Calculated properties

(001)-oriented rock salt hafnium nitride surface, slab thickness = 9.0 Å
functional: PBE
vacuum work function: 2.22 eV
lab value: HfN (Fm-3m): work function = 3.7 eV

cubic Laves phase YRh<sub>2</sub>, neutral boron interstitial defect, 24-atom host supercell, Rh-rich regime
functional: PET-OMat-S (machine-learned potential)
E<sub>f</sub>: 1.17 eV

Bi<sub>2</sub>Sb<sub>2</sub>S<sub>3</sub>Te<sub>3</sub> (Cm), two-dimensional (2D) nanosheet, 1L
functional: PBE+D3(BJ)
remark: doubtful
electron affinity (EA): 4.99 eV

PtMo3Te4Se4 (Pm)
functional: PBE
remark: doubtful: it includes the strain energy of another functional's geometry
mixing energy relative to PtMo<sub>3</sub>Te<sub>8</sub> and PtMo<sub>3</sub>Se<sub>8</sub> in the Pmm2 structure: 2.432 meV per atom

HfTi<sub>2</sub>Nb<sub>3</sub>N<sub>6</sub> (C2/m)
functional: MACE-MPA-0 (machine-learned potential)
volume: 10.7 Å^3/atom

HgCdSTe (P-4m2), As substituting for S, 1 in 8
functional: PBE
substitutional energy: 1.25 eV

Zn<sub>2</sub>Al<sub>3</sub> (Immm)
functional: PBEsol
unit-cell parameter a: 2.818 Å
lattice parameter b: 3.910 Å
c-axis length: 14.10 Å
ρ<sub>calc</sub>: 4.527 g cm⁻³
average distance from each atom to its closest neighbor: 2.785 Å
shortest interatomic contact: 2.785 Å

GaSBr (Pmmn)
functional: PBE+D3(BJ)
unit-cell parameter a: 3.542 Å
lattice parameter b: 5.052 Å
c-axis length: 7.667 Å
ρ<sub>calc</sub>: 4.398 g cm⁻³
average distance from each atom to its closest neighbor: 2.455 Å
mean interlayer distance: 7.667 Å

(10-10)-oriented hcp gold surface, slab thickness = 20.2 Å
functional: r2SCAN
calculated bandgap energy: 0.00 eV
lab value: bulk Au (phase not stated): band gap = 0 eV (a metal, no gap)

(100)-oriented RuNbO<sub>4</sub> surface (Cmmm), slab thickness = 6.5 Å
functional: PBE
vacuum work function: 5.19 eV

(100)-oriented Zn<sub>5</sub>S<sub>3</sub>SeTe surface (Imm2), slab thickness = 4.0 Å
functional: PET-MAD-S 1.6+D3(BJ) (machine-learned potential)
surface energy per unit area: 0.50 J/m2

Fe3Pt, (111) film, about 11 Å thick, with Ru for the outermost Fe
functional: PBE
electronic density of states near the Fermi level (within about 0.2 eV): 1.341 states/eV per atom
spin polarisation of the electronic states near the Fermi level: 9.51 %
max. atomic spin moment m<sub>s</sub>: 2.567 μB

CuBiSCl2 (Cmcm), As substituting for S, 1 in 6
functional: PBEsol+D3(BJ)
remark: doubtful: it includes the strain energy of another functional's geometry
substitutional energy: 1.73 eV

BaSr (Pm-3m)
functional: revPBE
volume: 55.9 Å^3/atom

TaV2Nb3N6 (P-62m)
functional: PBE
volume: 10.2 Å^3/atom

CuAlTe2 (I-42d), (110) surface, 8.5 Å film
functional: PBE+D3(BJ)
electron affinity (EA): 4.14 eV